Simulation summary

Mg4Ag3Au (space group Im-3m)
functional: PBE
mean atomic volume: 18 A^3/atom